Q: What does ωB97M-V without VV10//ωB97X-D3(BJ) give for gaseous CrI (name: chromium monoiodide)?
A: The dipole moment is 5.99 D.